Calculated properties

Compound & Symmetry & Method & Result \\
\hline
BaFeB & P4/nmm & r²SCAN+rVV10 & single-layer total magnetization 1.88 μB per formula unit; single-layer thickness (outermost atoms, center to center) 5.40 Å; monolayer strain on release from the crystal -0.5 %; basal spacing of the crystal 9.58 Å; shortest interlayer contact 4.90 Å \\
VTi$_3$Se$_8$ & R$\bar{3}$m & r²SCAN+rVV10 & single-layer total magnetization 1.25 μB per formula unit; single-layer thickness (outermost atoms, center to center) 3.09 Å; monolayer strain on release from the crystal 0.0 %; basal spacing of the crystal 6.30 Å; shortest interlayer contact 3.80 Å \\
TiCrS$_4$ & C2/m & r²SCAN+rVV10 & single-layer total magnetization 2.17 μB per formula unit; single-layer thickness (outermost atoms, center to center) 2.87 Å; basal spacing of the crystal 5.63 Å; shortest interlayer contact 3.39 Å \\
Mn$_3$F$_8$ & Cc & r²SCAN+U+rVV10 & single-layer total magnetization 13 μB per formula unit; single-layer thickness (outermost atoms, center to center) 2.19 Å; basal spacing of the crystal 4.03 Å; shortest interlayer contact 2.66 Å \\
Ce$_2$LiBr$_6$ & C2/m & r²SCAN+rVV10 & single-layer total magnetization 3 μB per formula unit; single-layer thickness (outermost atoms, center to center) 4.20 Å; basal spacing of the crystal 6.26 Å; shortest interlayer contact 3.50 Å \\
IrSnS$_4$ & P2/m & r²SCAN+rVV10 & single-layer total magnetization 0.79 μB per formula unit; single-layer thickness (outermost atoms, center to center) 2.77 Å; basal spacing of the crystal 5.35 Å; shortest interlayer contact 2.98 Å \\
VS$_2$ (vanadium disulfide) & R3m & r²SCAN+rVV10 & single-layer total magnetization 1 μB per formula unit; single-layer thickness (outermost atoms, center to center) 2.96 Å; monolayer strain on release from the crystal 0.0 %; basal spacing of the crystal 6.06 Å; shortest interlayer contact 3.60 Å \\
BeInVF6 & P1 & r²SCAN+U+rVV10 & single-layer total magnetization 2 μB per formula unit; single-layer thickness (outermost atoms, center to center) 3.94 Å; basal spacing of the crystal 5.67 Å; shortest interlayer contact 3.04 Å \\